Computed values

crystal & case & functional & remark & length of the new Zn-O bond in the product [Å] \\
\hline
hydroxylated (0001) surface of wurtzite-type ZnO, bearing 5.6 bridging OH groups per square nanometre & reaction O-H* + Zn(iPr)2 → O-Zn(iPr)* + C3H8 (first ligand exchange), 1.08 nm² supercell & r2SCAN+rVV10 & the polar slab has an unscreened field & 1.90 \\